Simulation summary

We ran r²SCAN+rVV10 on AgCd2GaSe2S2 [Cm] and found that its rms vibrational amplitude of Ag in the a direction at 298 K is 0.202 angstrom, its RMS atomic displacement (Ag, b axis, 298 K) is 0.209 angstrom, its rms thermal displacement of Ag atoms parallel to c at 298 K is 0.188 angstrom, its rms vibrational amplitude of Cd in the a direction at 298 K is 0.161 angstrom, its RMS atomic displacement (Cd, b axis, 298 K) is 0.158 angstrom and its rms thermal displacement of Cd atoms parallel to c at 298 K is 0.170 angstrom.